Calculated properties

DFT-PBE gives the (010) NbTa3 surface [Cmmm] (slab thickness = 4.7 Å) a density of states within about 0.2 eV of the Fermi level of 1.361 states/eV per atom.
revPBE gives the (110) CsCl-type nickel monoaluminide surface (slab thickness = 10.2 Å) a density of states within about 0.2 eV of the Fermi level of 0.503 states/eV per atom.
DFT-PBEsol gives the (11-20) C2SiW surface [P3m1] (slab thickness = 7.8 Å) a density of states within about 0.2 eV of the Fermi level of 0.372 states/eV per atom.
r2SCAN+D3(BJ)-ATM gives the (100) C4RuSc3 surface [Immm] (slab thickness = 4.9 Å) a density of states within about 0.2 eV of the Fermi level of 0.668 states/eV per atom.
DFT (r2SCAN) gives the (001) α-trititanium pentoxide surface (slab thickness = 9.9 Å) a density of states within about 0.2 eV of the Fermi level of 0.341 states/eV per atom, a spin polarisation near the Fermi level of 8.48 % and a largest spin moment on one atom of 0.449 μB.
DFT (r2SCAN) gives the (100) Cu2Ni surface [Immm] (slab thickness = 3.7 Å) a density of states within about 0.2 eV of the Fermi level of 0.509 states/eV per atom, a spin polarisation near the Fermi level of -35.51 % and a largest spin moment on one atom of 0.678 μB.
DFT-PBEsol gives the (101) surface of PtAu [P4/mmm] (3.7 Å film) a density of states within about 0.2 eV of the Fermi level of 1.348 states/eV per atom.
revPBE+D3(BJ) gives the (11-20) Ag2In surface [R3m] (slab thickness = 9.1 Å) (remark: doubtful) a density of states within about 0.2 eV of the Fermi level of 0.347 states/eV per atom.
DFT-PBEsol gives the (11-20) surface of NiAs-type PtSn [P63/mmc] (8.2 Å film) a density of states within about 0.2 eV of the Fermi level of 0.605 states/eV per atom.
optB88-vdW gives Ge2IrNiPd2 [P-4m2] a density of states within about 0.2 eV of the Fermi level of 0.363 states/eV per atom.
DFT-PBE gives the (10-10) surface of hcp Tc [P63/mmc] (7.1 Å film) a density of states within about 0.2 eV of the Fermi level of 1.111 states/eV per atom.
optB88-vdW gives a (0001)-oriented film of Fe3Sn (slab thickness of about 8 Å) a density of states within about 0.2 eV of the Fermi level of 0.727 states/eV per atom, a spin polarisation near the Fermi level of -27.65 % and a largest spin moment on one atom of 2.443 μB.